First-principles data

monoclinic ordered Zr0.25Ti0.75Si (space group #8), +2% uniaxial strain along [100], other dimensions held; r²SCAN+D3(BJ); near-Fermi-level density of states (DOS, window half-width ≈ 0.2 eV): 0.352 states/eV per atom; ΔE vs. the undeformed cell: 4.221 meV per atom; uniaxial tensile stress (negative in compression): 4.391 GPa
tetragonal AuPt2Zn (space group #119), -1% biaxial strain in the (001) plane; r²SCAN+D3(BJ); near-Fermi-level density of states (DOS, window half-width ≈ 0.2 eV): 0.550 states/eV per atom; average Fermi velocity: 4.622 10⁵ m/s; ΔE vs. the undeformed cell: 1.255 meV per atom; average in-plane stress (tensile positive): -1.568 GPa
TiPt2 (space group I4/mmm); HSE06; near-Fermi-level density of states (DOS, window half-width ≈ 0.2 eV): 0.388 states/eV per atom; average Fermi velocity: 4.027 10⁵ m/s
rhombohedral SrAu2Zn (space group #166); HSE03+SOC; near-Fermi-level density of states (DOS, window half-width ≈ 0.2 eV): 0.362 states/eV per atom; average Fermi velocity: 8.454 10⁵ m/s